When α-bismuth oxide in P21/c is calculated with r2SCAN, the mean on site force constant (Bi) is 211 N/m and the mean on site force constant (O) is 128 N/m. We ran r2SCAN+rVV10 on triclinic barium phosphide (BaP15) in P-1 and found that its mean on site force constant (Ba) is 60 N/m and its mean on site force constant (P) is 172 N/m. We ran r2SCAN on monoclinic NaAlW2O8 (sodium aluminum tungstate) in C2/c and found that its mean on site force constant (Na) is 39 N/m, its mean on site force constant (Al) is 289 N/m, its mean on site force constant (W) is 1087 N/m and its mean on site force constant (O) is 307 N/m. When iseite (Mn2Mo3O8) is calculated with r2SCAN+U, the mean on site force constant (Mn) is 150 N/m, the mean on site force constant (Mo) is 562 N/m and the mean on site force constant (O) is 229 N/m. When SrMn2S4 in Fdd2 is calculated with r2SCAN, the mean on site force constant (Sr) is 78 N/m, the mean on site force constant (Mn) is 151 N/m and the mean on site force constant (S) is 111 N/m. When hexagonal intermetallic YCuAl in P-62m is calculated with r2SCAN, the mean on site force constant (Y) is 105 N/m, the mean on site force constant (Cu) is 78 N/m and the mean on site force constant (Al) is 93 N/m. When Cs2UO4 in I4/mmm is calculated with r2SCAN, the mean on site force constant (Cs) is 43 N/m, the mean on site force constant (U) is 623 N/m and the mean on site force constant (O) is 136 N/m. We ran r2SCAN on monoclinic CaGe2NbO7 in C2 and found that its mean on site force constant (Ca) is 131 N/m, its mean on site force constant (Ge) is 568 N/m, its mean on site force constant (Nb) is 392 N/m and its mean on site force constant (O) is 252 N/m.